r2SCAN molecular dynamics run on reconstructed F-terminated a-SiO2 surface, one impact of a neutral 25 eV Ar atom, 0° incidence (along the normal), aimed 0.1 Å from the top Si atom, passing an F 0.8 Å above the top at 0.89 Å and an Si 0.4 Å below the top at 0.10 Å, slab temperature 0 K (remark: one trajectory, not a mean; a learned potential made the glass) finished: E_kin of the remaining atoms at the final time step (208 fs) = 6.98 eV, increase in potential energy at the end of the 208 fs run = 11.98 eV, dissipated energy E_diss from damping that mimics the surrounding solid (end of run, 208 fs) = 3.53 eV
r2SCAN molecular dynamics run on Si(100)-(2×1) surface with all dimers doubly occupied by H (one per dimer atom), one impact of a neutral 50 eV Ar atom, incident at 75° from the normal, on a line that passes 1.61 Å from H 1.4 Å above the top and 0.75 Å from H 1.4 Å above the top, slab at 0 K (remark: one trajectory, not a mean) finished: E_kin of the remaining atoms at the final time step (349 fs) = 4.66 eV, increase in potential energy at the end of the 349 fs run = 6.03 eV, dissipated energy E_diss from damping that mimics the surrounding solid (end of run, 349 fs) = 3.20 eV
r2SCAN molecular dynamics run on WS2 monolayer, one impact of a neutral 15 eV Ar atom, θi = 0°, aim point 0.1 Å off the centre of the largest gap between the top atoms, impact parameters 1.73 Å and 1.87 Å to two S atoms at the top, T = 0 K (remark: one trajectory, not a mean) finished: E_kin of the remaining atoms at the final time step (177 fs) = 4.32 eV, increase in potential energy at the end of the 177 fs run = 2.45 eV, dissipated energy E_diss from damping that mimics the surrounding solid (end of run, 177 fs) = 0.06 eV
r2SCAN molecular dynamics run on free monolayer of h-BN, one impact of a neutral 25 eV H atom, incident along the normal, aimed at a point 0.1 Å from the highest B atom, on a line that passes 0.10 Å from B at the top and 1.38 Å from N at the top, slab at 0 K (remark: one trajectory, not a mean) finished: E_kin of the remaining atoms at the final time step (142 fs) = 2.38 eV, increase in potential energy at the end of the 142 fs run = 3.62 eV, dissipated energy E_diss from damping that mimics the surrounding solid (end of run, 142 fs) = 0.12 eV